{"formula": "shorted capacitor of wurtzite Al0.67Sc0.33N (0001) on Pt(111) and under Hf-ended HfN(111)", "case": "8 cation planes thick, ordered alloy with zigzag chains of the rarer cation, fcc Pt and rock-salt HfN strained to fit the film, abrupt single-domain model, polarized away from the top interface", "xc": "LDA on r2SCAN+rVV10 geometries", "remark": "the same calculation in HSE06 missed its lab check", "electron barrier Φe at the interface with negative bound polarization charge [eV]": 0.66, "Φn (P pointing toward the interface) [eV]": 1.87, "EF − EV at the interface that the polarisation points away from [eV]": 2.20, "hole barrier height for polarization directed toward the interface [eV]": 0.99}
{"formula": "hydroxylated monoclinic HfO2(-111) surface bearing 2.3 terminal OH, 2.3 bridging OH and 2.3 H2O per nm²", "case": "reaction O-H* + MoO2Cl2 → O-MoO2Cl* + HCl (first ligand exchange), periodic cell with a 1.31 nm² cross section", "xc": "r2SCAN+rVV10", "energy of the slab's highest occupied state with respect to vacuum prior to reaction [eV]": -6.56, "E_LUMO of the slab vs. vacuum (before the step) [eV]": -1.74}